Al(CH3)2BrCl* → Al(CH3)2Br* + Cl* on the Al-terminated Al3Ta(110) surface by rev-vdW-DF2 (remark: this method puts whole depositions too far uphill) → reaction energy (each species adsorbed separately) -0.22 eV